Computed values

| formula | space group | method | remark | mixing enthalpy with respect to Pmmm SnSi₃O₈ and Pmmm SnGe₃O₈ [meV atom⁻¹] |
|---|---|---|---|---|
| SnSi2GeO8 | Pmmm | MACE-MPA-0 (machine-learned potential) | doubtful: the cell and its end members may not have kept one structure | 36.19 |